Formula	System	Method	Remark	Energy of the initial state relative to the neutral site alone and HF in the gas [eV]	Energy of the final state relative to the neutral site alone and HF in the gas [eV]
oxygen monovacancy in the near-interface region of nitrogen-incorporated SiO2 on the 4H-SiC polar faces	5.6 Å into the amorphous SiO2 from interface 1, the Si face, (0001), of 4H-SiC against nitrided SiO2, total charge 0, reaction: Si-Si + HF → Si-F + H-Si	HISS	one path at one site in one model; an end point may not be fully relaxed; may include a change elsewhere in the stack; not checked against measurements	-0.23	-3.02